{"compound": "Sc6Pd5 (011)", "space_group": "Immm, #71", "method": "DFT-r2SCAN", "E_surf [J/m^2]": 1.4}
{"compound": "ullmannite-type PdSbSe (210)", "method": "DFT-PBEsol", "E_surf [J/m^2]": 0.8}
{"compound": "Ta5N6 (11-20)", "space_group": "P63/mcm, #193", "method": "DFT-PBEsol", "E_surf [J/m^2]": 2.5}
{"compound": "Cu2CdO4 (101)", "space_group": "I41/a, #88", "method": "r2SCAN+U", "remark": "may be polar", "E_surf [J/m^2]": 1.5}
{"compound": "Zr3Os", "space_group": "I-42m", "system": "(110) surface", "method": "DFT-r2SCAN", "E_surf [J/m^2]": 1.7}
{"compound": "Dy2Hg3 (0001)", "space_group": "R-3m, #166", "method": "DFT-r2SCAN", "E_surf [J/m^2]": 1.0}
{"compound": "lithium chloride (LiCl)", "space_group": "P63mc, #186", "system": "(20-21) facet", "method": "r2SCAN+rVV10", "E_surf [J/m^2]": 0.4}
{"compound": "Sc3TaOs4", "space_group": "Im-3m", "system": "(310) surface", "method": "DFT-r2SCAN", "E_surf [J/m^2]": 2.7}
{"compound": "TaNbO2N2 (100)", "space_group": "C2/m, #12", "method": "DFT-r2SCAN", "E_surf [J/m^2]": 1.0}
{"compound": "NbBr2Cl2 (013)", "space_group": "Immm, #71", "method": "r2SCAN+rVV10", "E_surf [J/m^2]": 0.1}
{"compound": "Ba6HfO8 (111)", "space_group": "Fm-3m, #225", "method": "DFT-r2SCAN", "E_surf [J/m^2]": 0.7}
{"compound": "Sc4Mg3Zn (100)", "space_group": "P4/mmm, #123", "method": "DFT-r2SCAN", "E_surf [J/m^2]": 1.2}
{"compound": "Ba2ZnAs2", "space_group": "Ibam", "system": "(130) surface", "method": "r2SCAN+rVV10", "E_surf [J/m^2]": 0.6}
{"compound": "InGeO3 (001)", "space_group": "C2/m, #12", "method": "DFT-r2SCAN", "E_surf [J/m^2]": 1.4}
{"compound": "BaSrSmSbO6 (210)", "space_group": "F-43m, #216", "method": "DFT-r2SCAN", "remark": "may be polar", "E_surf [J/m^2]": 1.3}
{"compound": "ThAl3", "space_group": "P63/mmc", "system": "(10-10) surface", "method": "DFT-r2SCAN", "E_surf [J/m^2]": 1.3}
{"compound": "rock-salt rubidium bromide (100)", "method": "DFT-r2SCAN", "E_surf [J/m^2]": 0.1}
{"compound": "MgHf4N5 (201)", "space_group": "C2/m, #12", "method": "DFT-r2SCAN", "E_surf [J/m^2]": 1.7}
{"compound": "Sc2Fe3Al (11-20)", "space_group": "P63/mmc, #194", "method": "DFT-r2SCAN", "E_surf [J/m^2]": 1.9}
{"compound": "Mn2FeGe3 (010)", "space_group": "Cmmm, #65", "method": "DFT-r2SCAN", "E_surf [J/m^2]": 1.4}
{"compound": "TiCr2 (100)", "space_group": "Fd-3m, #227", "system": "non-spin-polarized", "method": "DFT-r2SCAN", "E_surf [J/m^2]": 3.3}
{"compound": "Zn2Sn2As3N (110)", "space_group": "C2, #5", "method": "DFT-r2SCAN", "E_surf [J/m^2]": 0.7}
{"compound": "FeSi-type ZrSb (110)", "method": "r2SCAN+rVV10", "E_surf [J/m^2]": 1.4}
{"compound": "Y3CBi (100)", "space_group": "Cmmm, #65", "method": "DFT-r2SCAN", "E_surf [J/m^2]": 0.9}